Compound	Symmetry	Functional	Result
NpSc2Na2Se6	C2/m	r2SCAN+rVV10	shortest Sc–Se distance 2.72 Å; shortest Np–Se distance 2.81 Å; shortest Na–Se distance 2.95 Å
Zn3AsICl2	Pm	r2SCAN+rVV10	I 5p orbital occupancy per atom 5.5; DOS-weighted average of E − E_VBM over occupied I 5p states -3.03 eV; Cl 3p orbital occupancy per atom 5.7; DOS-weighted average of E − E_VBM over occupied Cl 3p states -4.12 eV
In3PdMg4	P4/mmm	DFT-r2SCAN	bandwidth of hyperbolic dispersion 0.00 eV; avg. Im ε_inter for λ from 800 to 2500 nm 50
Np2N	P-3m1	DFT-r2SCAN	electronic density of states at the Fermi level N(EF) 1.06 per eV per atom